First-principles data

According to RPBE//r2SCAN+rVV10, the reaction HfCl3* + F* + HCl(g) → HfCl4* + HF(g) at a top Hf atom (originally bonded to 5 F and 1 O) on amorphous HfO2 with 6.7 F per nm² (1.19 nm² cell) (remark: not checked against measurements; a state may be metastable; one patch of a glass that a learned potential made; the surface is metastable, as it has a lower form) has a reaction energy of the ligand's uptake of 0.25 eV.

According to RPBE//r2SCAN+rVV10, the reaction Al* + F* + H2O(g) → Al(OH)* + HF(g) at a top Al atom (originally bonded to 3 O and 3 F) on fluorinated α-Al2O3(0001) with 15.3 F/nm² (1.37 nm² surface cell) (remark: not checked against measurements) has a reaction energy of the ligand's uptake of 0.41 eV.

At the HSE06-D3(BJ)//r2SCAN+rVV10 level, the reaction Al* + F* + HI(g) → AlI* + HF(g) at a top Al atom (originally bonded to 5 F) on amorphous AlF3 (1.39 nm² cell) (remark: not checked against measurements; one site of one small amorphous model) shows a reaction energy of the ligand's uptake of 0.33 eV.